Computed values

When ZnSe (phase not stated) is measured, the ionisation energy is 6.82 eV (photothreshold). The (11-20) facet of wurtzite ZnSe (t_film = 8.1 Å) was studied in GGA-PBEsol, where its ionization energy equals 5.91 eV.
InSb3Se2Te4 [Pm] was studied in PBE+D3(BJ), where its lattice parameter a equals 7.208 angstrom, its lattice parameter b equals 4.195 angstrom, its unit-cell parameter c equals 9.918 angstrom, its density ρ equals 6.535 g cm⁻³, its average nearest-neighbour interatomic distance equals 2.915 angstrom and its β (conventional cell) equals 103.3 °.
InGaZnO4 [R3m] was studied in SevenNet-l3i5+D3(BJ) (machine-learned potential), where its average volume per atom equals 11.9 Å3/atom.
rhombohedral Sn1 Te3 Zn1 [R3m] was studied in GGA-PBEsol, where its electronic DOS in a window of about ±0.2 eV centered on the Fermi energy equals 0.439 states/eV per atom.